DFT results

Formula; Space group; Case; Functional; Result
tetragonal Ba1 Cu2 Sb2; P4/nmm; (111) slab; r2SCAN; surface energy σ 0.59 J m-2
tetragonal Ag1 Al1 Se4 Zn2; I-4; -; r2SCAN+rVV10; cell volume per atom 23.4 Å³ per atom